First-principles data

Crystal, System, Theory, Remark, Result
"Si(111), with one H on each top Si atom", "etch step (*Si)SiHCl2 + HCl(g) → *SiH + SiHCl3(g) (HCl breaking the last Si-Si back bond), 1.15 nm² cell", transition-state theory on HSE06-D3(BJ)//r2SCAN+rVV10 with a ωB97M-V cluster correction, r2SCAN+rVV10 missed its lab check on barriers, "common logarithm of the rate in s⁻¹ per empty site for crossing the barrier from the gas at 1 Torr and 25 °C -23.9; common logarithm of the rate in s⁻¹ per empty site for crossing the barrier from the gas at 1 Torr and 250 °C -12.6; common logarithm of the rate in s⁻¹ per empty site for crossing the barrier from the gas at 1 Torr and 600 °C -6.4; log10 of the forward rate constant (s⁻¹) at 25 °C, starting from the adsorbed reactant -18.1; log10 of the forward rate constant (s⁻¹) at 250 °C, starting from the adsorbed reactant -5.6"
α-cristobalite SiO2(101) with 4.9 single Si-OH groups per nm², "etch step (*O)2Si(OH)2 + H3PO4(g) → (*O)Si(OH)2(OPO(OH)2) + *OH (H3PO4 breaking the Si-O back bond; once the site has reacted with 1 H2O), 1.63 nm² supercell", transition-state theory on rev-vdW-DF2//r2SCAN+rVV10, r2SCAN+rVV10 missed its lab check on barriers; a higher saddle may lie on the way; the saddle may be that of another motion, "log10 of the pseudo-first-order rate constant in s⁻¹ per free site, from the gas at 1 Torr and 600 °C -0.8; base-10 logarithm of the forward rate constant in s⁻¹ at 25 °C, with the adsorbed state as the initial state -9.8; base-10 logarithm of the forward rate constant in s⁻¹ at 250 °C, with the adsorbed state as the initial state -0.5; base-10 logarithm of the forward rate constant in s⁻¹ at 600 °C, with the adsorbed state as the initial state 4.4"